First-principles data

PBE predicts that the mercury magnesium sulfide HgMg₂S₃ (P6₃mc) has an energy of formation of -0.98 eV/atom.

PBE predicts that the potassium tantalum niobium selenide K₆TaNbSe₁₆ (C2) has an energy of formation of -0.71 eV/atom.